DFT results

Crystal; System; Functional; Remark; ¹⁴N isotropic hyperfine coupling constant [MHz]; ¹⁴N dipolar HFCC A_dip (A∥ = A_iso + 2A_dip) [MHz]
aluminum nitride; yttrium–vacancy defect pair (Y_Al–v_Al), charge -1, spin 1, about Cs symmetry, nucleus: N with 3 Al at 1.86 to 1.88 Å, with the most spin, mean of 2 alike; r²SCAN on HSE06 geometries; in a test radical the isotropic part was over 25% off the all-electron value; 25.1; 16.9